First-principles data

r2SCANh predicts that Ba2Cu2O3 (C2/m) has a static dielectric constant κ of 9.5. r2SCAN, from the Fermi surface predicts that Sc2HfN (P63/mmc) has a mean intraband plasma frequency of 2.15 eV. Boltzmann equation in r2SCAN predicts that K4TeO5 (I4) has a r2SCAN BTE mode-averaged phonon linewidth normalized by frequency at 300 K of 8.13 %. r2SCAN's bands fitted to HSE06's (with spin-orbit coupling) gives Mg3ZnTe4 (P-43m) an E_CBM − E_VBM of the bands used (HSE06+SOC) of 2.53 eV. r2SCAN meta-GGA gives Ca2FeNbO6 (P21/c) a lowest zone-center optical mode frequency found in either magnetic configuration of 105 cm⁻¹ and a zone-center phonon frequency shift due to spin-phonon coupling of 3 cm⁻¹. HSE06 hybrid DFT gives CsAlSiO4 (Pna2_1) a heat of formation of -2.90 eV/atom. AMSET without the carriers' screening of phonons (r2SCAN's bands fitted to HSE06's, with spin-orbit coupling) gives Ga2AlN3 (Imm2) a relative contribution of polar optical phonons to hole scattering in the pure crystal at 600 K of 89 %, a thermoelectric power factor (PF) anisotropy ratio, best/worst axis, with hole doping optimized for the best axis (AMSET, T = 600 K) of 1.3, a maximum p-type power factor along the best axis at 600 K from AMSET of 20.9 μW/(cm K²), an AMSET electrical conductivity at 600 K for a hole concentration of 10¹⁹ cm⁻³ of 14 S/cm and a hole drift mobility μ computed using AMSET at a carrier density of 10¹⁹ cm⁻³ and 600 K of 9 cm²/(V s). DD-r2SCANH with spin-orbit coupling gives Y2TiO5 (Pnma) a theoretical bandgap of 4.47 eV. r2SCAN with independent particles and HSE06's gap, where absorption reaches 1 per μm predicts that AgIn2AsTe2 (I-4m2) has a photon energy at α = 1 × 10⁴ cm⁻¹ of 0.71 eV. derived from perturbation theory for the dielectric response (r2SCAN) gives SmInS3 (Pmc2_1) a highest principal index of refraction of 2.73 and a ⟨Z*⟩(In) of 3.37 e. HSE06 with spin-orbit coupling where it matters, at 300 K gives In2TeS2 (I4_1md) a hole density-of-states effective mass (HSE06) of 1.40 m₀. r2SCAN+rVV10 predicts that Sm3TaO7 (C222_1) has a shear modulus μ of 83 GPa and an E of 209 GPa. r2SCAN meta-GGA predicts that Sr3GaN3 (P6_3/m) (temperature: 300) has a lattice thermal conductivity along the c axis at 300 K (BTE, r2SCAN) of 6.81 W m-1 K-1. r2SCAN+rVV10 predicts that Y5Te8 (C2/m) has an average volume per atom of 35.7 Å³/atom. Meep, on r2SCAN+rVV10 predicts that La5Sb4Te (Immm) has a polarization extinction ratio (PER) of the wire grid at 193 nm of 17.8 dB and a wire-grid polarizer transmittance at 193 nm of 28 %. Boltzmann equation in r2SCAN+rVV10, with Ga's mass set to 200 predicts that Pr3GaTe2 (C2/m) (temperature: 300, mass of: Ga, mass: 200.0) (remark: without scattering by electrons; metallic, and in good metals electrons carry most of the heat; the lattice part leaves out scattering by electrons, so may be too high) has an average lattice thermal conductivity at 300 K (BTE, r2SCAN) with the atomic mass of one element changed of 8.98 W m-1 K-1, a lattice thermal conductivity along the most conductive direction at 300 K (BTE, r2SCAN, atomic mass of one element changed) of 10.47 W m-1 K-1, a κ_lat along the lowest-conductivity axis (T = 300 K, BTE, r²SCAN, mass of one atomic species changed) of 7.77 W m-1 K-1, a κ_lat anisotropy ratio (max/min) at 300 K from the r2SCAN phonon BTE with mass substitution on a single element of 1.35, an orientationally averaged lattice thermal conductivity κ_l at 300 K with monoisotopic elements and mass substitution on one species (Peierls–Boltzmann equation, r2SCAN) of 9.24 W m-1 K-1 and a r2SCAN phonon thermal conductivity in the a direction at 300 K from Boltzmann transport theory with one element's mass artificially altered of 10.03 W m-1 K-1.